First-principles data

[DFT-LDA] 2L H-MoTe2 (parallel, AbA BcB → AbA CaC sliding), 2 GPa pressure applied perpendicular to the layers, first letter is the lowest site, anion sites in capitals (remark: not checked against measurements): lattice constant (fixed at the lone layer's) = 3.465 Å, change in the electrostatic potential step (vacuum above minus below) = 193.5 mV, switchable 2D polarization (half the magnitude of the change in the vertical dipole per area) = 0.857 pC/m, sliding barrier = 48.33 meV per unit cell, sliding barrier per area = 4.649 meV/Å², peak interlayer shear stress = 1177 MPa
[r2SCAN+rVV10] polar o-phase (Pca21) ZrO2 (001) film with 6 layers of metal ions and vacuum on both sides, polar axis c, with 1 × (O²⁻ added on the positive face and O²⁻ taken off on the negative face) per 27 Å² cell, faces named by its polarization as cut (remark: not checked against measurements; the film left that phase as it relaxed, and what it became depends on the search): mean bond length of O bound to 2 cations (at the polarization's positive face) = 2.00 Å, mean Bader charge of O bound to 2 cations (at the polarization's positive face) = -1.24 e, mean bond length of O bound to 3 cations (at the polarization's positive face) = 2.14 Å, mean Bader charge of O bound to 3 cations (at the polarization's positive face) = -1.34 e
[r2SCAN-D4//ωB97X-D3(BJ)] vapor-phase MoH(CO)4 splitting into neutral MoH(CO)3 and CO fragments (remark: not checked against measurements): bond dissociation energy at 0 K = 1.68 eV
[ωB97M-V/SMD//B3LYP-D4 with no outer waters] [WO2(C3H2O4)(OH)(H2O)]- (solvent: water), distorted octahedral, singlet, ligand bound by 2 carboxyl O; ligand, in any protonation state: malonate: HOMO energy = -10.164 eV, LUMO energy (may be a diffuse state) = 0.663 eV, continuum solvation energy = -288.2 kJ/mol, dipole moment (about the center of mass) = 6.87 D
[one-shot HSE06 on r2SCAN+rVV10 orbitals and geometries] unsupported 6-cation-layer HfO2 (110) slab cleaved from the tetragonal P42/nmc phase, top and bottom surfaces each with 3 H2O added per 26 Å², Miller indices of the 3.6 × 3.6 × 5.2 Å cell (remark: not checked against measurements; some molecules are loosely bound and turn easily; sensitive to the arrangement of H; the k-mesh can miss a band edge): ionisation energy (mean of both faces) = 6.75 eV, electron affinity (mean of both faces) = 0.82 eV, calculated band gap (counting any surface states) = 5.9 eV
[ωB97X-D3(BJ)] the gas-phase addition OsO4 + CH4 → OsO2(CH3O)(OH): Hirshfeld charge on the Os in the product = 0.74 e, Hirshfeld charge on the C in the product = -0.04 e
[ωB97M-V//r2SCAN+rVV10] InEt3 adsorbed on α-cristobalite SiO2(101) with 4.9 single silanols per nm², coverage 0.61 per nm², intact (remark: the same calculation in r2SCAN+rVV10 missed its lab check): adsorption energy (negative if bound) = -1.04 eV
[ωB97M-V/C-PCM//B3LYP-D4] cleavage of the Si–O bond by HCl in water for the Si(OH)2F-OSi(OH)3 cluster model of SiO2, 3 extra explicit H2O, [preassociated etchant] = 1 M, associative mechanism (remark: this method missed its lab check): Gibbs energy of the reactant complex relative to the separated reactants (25 °C) = 2.2 kJ/mol, Gibbs energy of the intermediate relative to the separated reactants (adduct, 25 °C) = 70.9 kJ/mol, Gibbs energy of the second transition state relative to the separated reactants (Si-O breaks, 25 °C) = 78.4 kJ/mol, Gibbs energy of the product complex relative to the separated reactants (25 °C) = 60.2 kJ/mol
[transition-state theory on r2SCAN+rVV10] clean Ru(0001), reaction Ru(EtCp)2 → C14H17Ru* + H* (by C-H scission; Ru(EtCp)2 = bis(ethylcyclopentadienyl)ruthenium) at a full inhibitor layer of benzaldehyde (bound by benzaldehyde → C7H5O* + ½ H2; 2.5 per nm²), less one molecule per cell,, 1.57 nm² periodic slab, gas held at 10 Pa (remark: not checked against measurements; assumes that the H is carried off; with estimated vibrations): log10 of the net rate per site in s⁻¹, ignoring competing reactions (150 °C) = 4.2, log10 of the net rate per site in s⁻¹, ignoring competing reactions (250 °C) = 4.1, log10 of the net rate per site in s⁻¹, ignoring competing reactions (350 °C) = 4.1
[r2SCAN + SOC + Boltzmann transport with a constant mean free path] LiPdGa2 (Fm-3m), r2SCAN structure (remark: the same calculation in r2SCAN missed its lab check): ordinary weak-field Hall coefficient at 295 K (negative if electron-like) = 1.45 ×10⁻¹⁰ m³/C
[ωB97M-V//r2SCAN+rVV10] otherwise H-covered 4H-SiC(000-1) with bilayer steps, reaction SiCl2(g) → SiCl2* (addition to dangling bonds; one Si atom bonds to the bare site) at a bare Si atom at a step's edge, a neighbouring Si bears H, 2.62 nm² cell (remark: not checked against measurements): reaction energy (from the separated reactants to the product) = -1.79 eV
[r²SCAN] amorphous In-Ga-Zn oxide (In:Ga:Zn = 4:2:3), O atom (bonded to 2 In and 2 Zn; 3.74 Å from the defect) at an O vacancy holding two H (charge +2; as one H on metal and a hydroxyl; the missing O was bonded to 2 In and 2 Ga; nearest metals Ga at 1.8 Å, Ga at 2.2 Å, In at 2.4 Å, In at 2.5 Å and Zn at 3.5 Å) (remark: not checked against measurements; a learned potential made the glass; without the cell's charged background, about 0.2 eV higher per unit of positive charge; with the core hole its sign may differ): initial-state O 1s binding-energy shift (relative to its element's mean in the defect-free film) = -0.12 eV, initial-state O 1s binding-energy shift (relative to the same atom without the defect) = 0.24 eV
[ωB97X-D3(BJ)] gas-phase oxidative addition of SiH2Cl2 to Co(CO)3 to form Co(SiH2Cl)Cl(CO)3: reaction entropy at 298 K and 1 bar = -161.9 J/(mol K), zero-point contribution to the reaction enthalpy = 4.1 kJ/mol
[HSE06+rVV10 on r2SCAN+rVV10 geometries] lone Re atom on a substrate-free pristine 1H-MoSe2 single layer (remark: the same calculation in r2SCAN+rVV10 missed its lab check; a second code binds it more weakly): binding energy (at its deepest site, against the free atom, positive if bound) = 2.75 eV, energy relative to the free atom (at the transition state for passing through) = -0.97 eV
[r2SCAN ΔSCF] amorphous InGaZnO4, In atom (neighbours O at 2.13, 2.17, 2.19, 2.20 and 2.26 Å; H at 1.97 Å; nearest metal Zn at 3.14 Å; 1.97 Å from the defect) at an O vacancy holding one H (charge +1; as H on metal; the missing O was bonded to 3 In and 1 Ga; nearest metals In at 2.1 Å, In at 2.2 Å, Ga at 2.3 Å, In at 2.3 Å and Ga at 3.3 Å) (remark: not checked against measurements; a learned potential made the glass; without the cell's charged background, about 0.2 eV higher per unit of positive charge): core-level In 3d binding-energy shift (relative to its element's mean in the defect-free film) = 0.07 eV
[HISS] V_O defect in the interface region of a-HfO2 on a-In3GaZn2O8, a-In3GaZn2O8 side, 0.7 Å from interface 2, local coordination 1 Hf + 3 In (remark: one site in one model; not converged with the cell's size; a lower structure may be missing; the same calculation in HSE06 missed its lab check): effective correlation energy U (charge +1) = -0.91 eV